DFT results

- triclinic Hf2PtS8Zr (space group P-1, No. 2): PBE0 calculated bandgap energy 1.94 eV
- InP, (110) film, about 8 Å thick: LDA calculated bandgap energy 1.10 eV